DFT results

Within Boltzmann equation in r²SCAN, β-NaFeO2-type ZnGeN2 is found to have a relative coherence contribution to the lattice thermal conductivity at 300 K (BTE, r2SCAN) of 0.32 %, a κL anisotropy (max/min) at 300 K from the r²SCAN phonon BTE of 1.07, a r2SCAN BTE phonon thermal conductivity κph in the direction of poorest heat conduction at 300 K of 61.97 W m⁻¹ K⁻¹, a mean phonon Γ/ω at 300 K (r2SCAN BTE) of 0.72 % and a mean phonon thermal conductivity at 300 K calculated with the r2SCAN functional of 63.99 W m⁻¹ K⁻¹.

Within Boltzmann equation in r²SCAN, Cr4GeS8 [F-43m, #216] is found to have a relative coherence contribution to the lattice thermal conductivity at 300 K (BTE, r2SCAN) of 1.46 % and a mean phonon Γ/ω at 300 K (r2SCAN BTE) of 0.56 %.

Within Boltzmann equation in r²SCAN, AlSiO3 [P-31m, #162] is found to have a relative coherence contribution to the lattice thermal conductivity at 300 K (BTE, r2SCAN) of 1.00 %, a κL anisotropy (max/min) at 300 K from the r²SCAN phonon BTE of 2.17, a r2SCAN BTE phonon thermal conductivity κph in the direction of poorest heat conduction at 300 K of 43.12 W m⁻¹ K⁻¹, a r2SCAN average phonon linewidth-to-frequency ratio at 300 K of 0.5 % and a mean phonon thermal conductivity at 300 K calculated with the r2SCAN functional of 76.76 W m⁻¹ K⁻¹.

double perovskite WMgBa2O6 was studied in Boltzmann equation in r²SCAN, where its relative coherence contribution to the lattice thermal conductivity at 300 K (BTE, r2SCAN) equals 4.11 %, its κL anisotropy (max/min) at 300 K from the r²SCAN phonon BTE equals 1.00, its r2SCAN BTE phonon thermal conductivity κph in the direction of poorest heat conduction at 300 K equals 7.60 W m⁻¹ K⁻¹, its mean phonon Γ/ω at 300 K (r2SCAN BTE) equals 1.56 % and its mean phonon thermal conductivity at 300 K calculated with the r2SCAN functional equals 7.6 W m⁻¹ K⁻¹.

ZrGe2O6 [P-31m] was studied in Boltzmann equation in r²SCAN, where its relative coherence contribution to the lattice thermal conductivity at 300 K (BTE, r2SCAN) equals 3.00 %, its κL anisotropy (max/min) at 300 K from the r²SCAN phonon BTE equals 1.12, its r2SCAN BTE phonon thermal conductivity κph in the direction of poorest heat conduction at 300 K equals 15.90 W m⁻¹ K⁻¹, its r2SCAN average phonon linewidth-to-frequency ratio at 300 K equals 1.2 % and its r2SCAN BTE lattice thermal conductivity at 300 K, averaged over x, y and z equals 17.13 W m⁻¹ K⁻¹.

chalcopyrite CdSiAs2 was studied in Boltzmann equation in r²SCAN, where its relative coherence contribution to the lattice thermal conductivity at 300 K (BTE, r2SCAN) equals 1.52 %, its κL anisotropy (max/min) at 300 K from the r²SCAN phonon BTE equals 1.11, its r2SCAN BTE phonon thermal conductivity κph in the direction of poorest heat conduction at 300 K equals 7.14 W m⁻¹ K⁻¹, its mean phonon Γ/ω at 300 K (r2SCAN BTE) equals 0.99 % and its mean phonon thermal conductivity at 300 K calculated with the r2SCAN functional equals 7.66 W m⁻¹ K⁻¹.

Within Boltzmann equation in r²SCAN, ZnIn2SnP4 [I-42m] is found to have a relative coherence contribution to the lattice thermal conductivity at 300 K (BTE, r2SCAN) of 0.18 %, a κL anisotropy (max/min) at 300 K from the r²SCAN phonon BTE of 1.02, a r2SCAN BTE phonon thermal conductivity κph in the direction of poorest heat conduction at 300 K of 38.25 W m⁻¹ K⁻¹, a mean phonon Γ/ω at 300 K (r2SCAN BTE) of 0.33 % and a r2SCAN BTE lattice thermal conductivity at 300 K, averaged over x, y and z of 38.48 W m⁻¹ K⁻¹.

Within Boltzmann equation in r²SCAN, barium indium oxide (Ba3In2O6) [I4/mmm, #139] is found to have a relative coherence contribution to the lattice thermal conductivity at 300 K (BTE, r2SCAN) of 15.31 %, a κL anisotropy (max/min) at 300 K from the r²SCAN phonon BTE of 1.38, a r2SCAN BTE phonon thermal conductivity κph in the direction of poorest heat conduction at 300 K of 1.89 W m⁻¹ K⁻¹, a mean phonon Γ/ω at 300 K (r2SCAN BTE) of 5.58 % and a r2SCAN BTE lattice thermal conductivity at 300 K, averaged over x, y and z of 2.37 W m⁻¹ K⁻¹.

CaAs2O6 [P63/mcm, #193] was studied in Boltzmann equation in r²SCAN, where its relative coherence contribution to the lattice thermal conductivity at 300 K (BTE, r2SCAN) equals 2.52 %, its κL anisotropy (max/min) at 300 K from the r²SCAN phonon BTE equals 2.86, its lowest directional κL at 300 K (r2SCAN) equals 8.35 W m⁻¹ K⁻¹, its mean phonon Γ/ω at 300 K (r2SCAN BTE) equals 0.83 % and its r2SCAN BTE lattice thermal conductivity at 300 K, averaged over x, y and z equals 18.68 W m⁻¹ K⁻¹.

Within Boltzmann equation in r²SCAN+rVV10, Ba2ZnSb2 [Ibam] is found to have a relative coherence contribution to the lattice thermal conductivity at 300 K (BTE, r2SCAN) of 5.97 %, a κL anisotropy (max/min) at 300 K from the r²SCAN phonon BTE of 1.44, a r2SCAN BTE phonon thermal conductivity κph in the direction of poorest heat conduction at 300 K of 1.36 W m⁻¹ K⁻¹, a mean phonon Γ/ω at 300 K (r2SCAN BTE) of 1.71 % and a r2SCAN BTE lattice thermal conductivity at 300 K, averaged over x, y and z of 1.67 W m⁻¹ K⁻¹.

When AlYO3 (Pnma) is measured, the thermal conductivity is 11 W/(m K) (orthorhombic, single crystal, 300 K, undoped). Within Boltzmann equation in r²SCAN, orthorhombic AlYO3 is found to have a relative coherence contribution to the lattice thermal conductivity at 300 K (BTE, r2SCAN) of 5.36 %, a κL anisotropy (max/min) at 300 K from the r²SCAN phonon BTE of 1.26, a r2SCAN BTE phonon thermal conductivity κph in the direction of poorest heat conduction at 300 K of 9.76 W m⁻¹ K⁻¹, a mean phonon Γ/ω at 300 K (r2SCAN BTE) of 1.53 %, a r2SCAN BTE lattice thermal conductivity at 300 K, averaged over x, y and z of 11.30 W m⁻¹ K⁻¹ and a r²SCAN κl,avg at T = 300 K and grain size d = 20 nm of 4.12 W m⁻¹ K⁻¹.

In the lab, CaMgSi2O6 (C2/c) shows a thermal conductivity of 4.27 W/(m K) (diopside, polycrystal, 293 K, natural aggregate, density 3.24 g/cm3). diopside (CaMgSi2O6) [C2/c] was studied in Boltzmann equation in r²SCAN, where its relative coherence contribution to the lattice thermal conductivity at 300 K (BTE, r2SCAN) equals 7.13 %, its κL anisotropy (max/min) at 300 K from the r²SCAN phonon BTE equals 1.76, its r2SCAN BTE phonon thermal conductivity κph in the direction of poorest heat conduction at 300 K equals 5.95 W m⁻¹ K⁻¹, its r2SCAN average phonon linewidth-to-frequency ratio at 300 K equals 1.2 % and its r2SCAN BTE lattice thermal conductivity at 300 K, averaged over x, y and z equals 7.74 W m⁻¹ K⁻¹.

Measurements on PbO (phase not stated) find a thermal conductivity of 2.9 W/(m K) (polycrystal, 311 K). Within Boltzmann equation in r²SCAN+rVV10, beta-PbO is found to have a relative coherence contribution to the lattice thermal conductivity at 300 K (BTE, r2SCAN) of 7.00 %, a r2SCAN+rVV10 anisotropy ratio (max/min) of the lattice thermal conductivity at 300 K of 4.98, a r2SCAN BTE phonon thermal conductivity κph in the direction of poorest heat conduction at 300 K of 1.37 W m⁻¹ K⁻¹, a mean relative phonon linewidth at 300 K (dispersion-corrected r2SCAN) of 3.9 % and a r2SCAN BTE lattice thermal conductivity at 300 K, averaged over x, y and z of 3.87 W m⁻¹ K⁻¹.

thorium selenide (Th2Se5) [Pbcn, #60] was studied in Boltzmann equation in r²SCAN+rVV10, where its relative coherence contribution to the lattice thermal conductivity at 300 K (BTE, r2SCAN) equals 17.39 %, its κL anisotropy (max/min) at 300 K from the r²SCAN phonon BTE equals 1.27, its r2SCAN BTE phonon thermal conductivity κph in the direction of poorest heat conduction at 300 K equals 1.35 W m⁻¹ K⁻¹, its mean phonon Γ/ω at 300 K (r2SCAN BTE) equals 2.17 % and its r2SCAN BTE lattice thermal conductivity at 300 K, averaged over x, y and z equals 1.57 W m⁻¹ K⁻¹.

Within Boltzmann equation in r²SCAN, Y6TeO12 [R-3] is found to have a relative coherence contribution to the lattice thermal conductivity at 300 K (BTE, r2SCAN) of 6.61 %, a r2SCAN anisotropy ratio (max/min) of the lattice thermal conductivity κL at 300 K of 1.3, a lowest directional κL at 300 K (r2SCAN) of 5.83 W m⁻¹ K⁻¹, a r2SCAN average phonon linewidth-to-frequency ratio at 300 K of 1.7 % and a r2SCAN BTE lattice thermal conductivity at 300 K, averaged over x, y and z of 6.41 W m⁻¹ K⁻¹.

magnesium mercury selenide (MgHgSe2) [Pmn21, #31] was studied in Boltzmann equation in r²SCAN, where its relative coherence contribution to the lattice thermal conductivity at 300 K (BTE, r2SCAN) equals 11.06 %, its κL anisotropy (max/min) at 300 K from the r²SCAN phonon BTE equals 2.19, its r2SCAN BTE phonon thermal conductivity κph in the direction of poorest heat conduction at 300 K equals 0.53 W m⁻¹ K⁻¹, its mean phonon Γ/ω at 300 K (r2SCAN BTE) equals 5.26 %, its r2SCAN BTE lattice thermal conductivity at 300 K, averaged over x, y and z equals 0.88 W m⁻¹ K⁻¹ and its r²SCAN κl,avg at T = 300 K and grain size d = 20 nm equals 0.527 W m⁻¹ K⁻¹.